Simulation summary

r2SCAN molecular dynamics gives the recoil ejection of SiCl from the surface of Cl-modified Si(100) (1.7 Cl atoms/nm² added to the clean p(2×2) buckled-dimer surface) (kick along the outward normal to the group SiCl as a whole, which has 3 Si-Si bonds to the surface and whose Si lies 1.93 Å below the highest atom, 1.18 nm² cell at 0 K) (remark: this method missed its lab check on differences between elements' cohesive energies; the threshold for a recoil of one of its atoms alone could be quite different) a minimum recoil kinetic energy needed to escape the surface of 8.98 eV and a threshold recoil energy as a multiple of the removal energy without relaxation of 1.49.
r2SCAN molecular dynamics gives the recoil ejection of NH2 from the surface of (10-10)-oriented beta-Si3N4 with 4.5 NH2 plus 4.5 NH per nm² of surface (kick along the outward normal to the group NH2 as a whole, which has 1 N-Si bond to the surface and whose N lies 0.52 Å below the highest atom, 1.32 nm² cell at 0 K) (remark: not checked against measurements; the threshold for a recoil of one of its atoms alone could be quite different) a minimum recoil kinetic energy needed to escape the surface of 5.22 eV and a threshold recoil energy as a multiple of the removal energy without relaxation of 1.12.
r2SCAN molecular dynamics predicts that the recoil ejection of HCl from the surface of α-cristobalite SiO2(101) with 4.9 single silanols per nm², then modified (added HCl: 3.7 per nm²) (kick along the outward normal to the group HCl as a whole, which has no covalent bonds to the surface and whose Cl is outermost, 1.63 nm² cell at 0 K) (remark: not checked against measurements) has a minimum recoil kinetic energy needed to escape the surface of 0.73 eV and a threshold recoil energy as a multiple of the removal energy without relaxation of 0.95.
r2SCAN molecular dynamics gives the recoil ejection of N from the surface of uncovered NbN(100) substrate (kick along the outward normal to the N atom, which has 5 N-Nb bonds to the surface and is outermost, 0.78 nm² cell at 0 K) (remark: not checked against measurements) a minimum recoil kinetic energy needed to escape the surface of 7.72 eV and a threshold recoil energy as a multiple of the removal energy without relaxation of 1.08.
r2SCAN molecular dynamics predicts that the recoil ejection of Al from the surface of bare Al(110) (kick along the outward normal to the Al atom, which has 7 Al-Al bonds to the surface and is outermost, 0.90 nm² cell at 0 K) (remark: this method missed its lab check on differences between elements' cohesive energies) has a minimum recoil kinetic energy needed to escape the surface of 3.97 eV and a threshold recoil energy as a multiple of the removal energy without relaxation of 1.03.
r2SCAN molecular dynamics gives the recoil ejection of Cl from the surface of Si0.5Ge0.5(100)-(2×1), with one H on each dimer atom, then modified (H replaced by Cl: 6.5 per nm²) (kick along the outward normal to the Cl atom, which has 1 Cl-Ge bond to the surface and is outermost, 1.22 nm² cell at 0 K) (remark: not checked against measurements) a minimum recoil kinetic energy needed to escape the surface of 3.94 eV and a threshold recoil energy as a multiple of the removal energy without relaxation of 1.11.
r2SCAN molecular dynamics predicts that the recoil ejection of F from the surface of initially clean TiN(100) surface with F added to a coverage of 2.8 × 10¹⁴ cm⁻² (kick along the outward normal to the F atom, which has 1 F-Ti bond to the surface and is outermost, 0.71 nm² cell at 0 K) (remark: not checked against measurements; the fragment may still share charge with the slab where its flight was stopped) has a minimum recoil kinetic energy needed to escape the surface of 6.21 eV and a threshold recoil energy as a multiple of the removal energy without relaxation of 1.02.
r2SCAN molecular dynamics predicts that the recoil ejection of Cu from the surface of initially bare Cu(111), then modified (added H: 13.7 per nm²) (kick along the outward normal to the Cu atom, which has 9 Cu-Cu and 3 Cu-H bonds to the surface and lies 0.79 Å below the highest atom, 0.66 nm² cell at 0 K) (remark: this method missed its lab check on differences between elements' cohesive energies; it passes close to another atom) has a minimum recoil kinetic energy needed to escape the surface of 5.50 eV and a threshold recoil energy as a multiple of the removal energy without relaxation of 1.05.
r2SCAN molecular dynamics gives the recoil ejection of N from the surface of uncovered GaN(10-10) substrate (kick 25° from the outward normal at a random open azimuth to the N atom, which has 3 N-Ga bonds to the surface and is outermost, 0.99 nm² cell at 0 K) (remark: not checked against measurements) a minimum recoil kinetic energy needed to escape the surface of 8.41 eV and a threshold recoil energy as a multiple of the removal energy without relaxation of 1.22.
r2SCAN molecular dynamics predicts that the recoil ejection of Cl from the surface of chlorinated monoclinic HfO2(-111), with 2.3 terminal Cl and 6.9 bridging Cl per nm² (kick 25° from the outward normal at a random open azimuth to the Cl atom, which has 1 Cl-Hf bond to the surface and is outermost, 1.31 nm² cell at 0 K) (remark: not checked against measurements; the fragment may still share charge with the slab where its flight was stopped) has a minimum recoil kinetic energy needed to escape the surface of 5.85 eV and a threshold recoil energy as a multiple of the removal energy without relaxation of 1.11.
r2SCAN molecular dynamics predicts that the recoil ejection of F from the surface of initially bare W(110), then modified (added F: 10.6 per nm²) (kick along the outward normal to the F atom, which has 2 F-W bonds to the surface and is outermost, 0.85 nm² cell at 0 K) (remark: this method missed its lab check on differences between elements' cohesive energies) has a minimum recoil kinetic energy needed to escape the surface of 5.36 eV and a threshold recoil energy as a multiple of the removal energy without relaxation of 1.01.
r2SCAN molecular dynamics gives the recoil ejection of S from the surface of monolayer of MoS2 (kick 25° from the outward normal at a random open azimuth to the S atom, which has 3 S-Mo bonds to the surface and is outermost, 1.40 nm² cell at 0 K) (remark: not checked against measurements) a minimum recoil kinetic energy needed to escape the surface of 6.66 eV and a threshold recoil energy as a multiple of the removal energy without relaxation of 1.10.
r2SCAN molecular dynamics gives the recoil ejection of Ag from the surface of bare Ag(111) (kick along the outward normal to the Ag atom, which has 9 Ag-Ag bonds to the surface and is outermost, 0.86 nm² cell at 0 K) (remark: this method missed its lab check on differences between elements' cohesive energies) a minimum recoil kinetic energy needed to escape the surface of 3.68 eV and a threshold recoil energy as a multiple of the removal energy without relaxation of 1.06.
r2SCAN molecular dynamics gives the recoil ejection of GeH from the surface of Ge(111) with a monolayer of H in on-top sites (one per top-layer Ge) (kick along the outward normal to the group GeH as a whole, which has 3 Ge-Ge bonds to the surface and whose Ge lies 1.55 Å below the highest atom, 1.25 nm² cell at 0 K) (remark: this method missed its lab check on differences between elements' cohesive energies) a minimum recoil kinetic energy needed to escape the surface of 7.03 eV and a threshold recoil energy as a multiple of the removal energy without relaxation of 1.25.
r2SCAN molecular dynamics gives the recoil ejection of O from the surface of bare wurtzite ZnO(10-10) (kick along the outward normal to the O atom, which has 3 O-Zn bonds to the surface and is outermost, 1.34 nm² cell at 0 K) (remark: not checked against measurements) a minimum recoil kinetic energy needed to escape the surface of 6.89 eV and a threshold recoil energy as a multiple of the removal energy without relaxation of 1.10.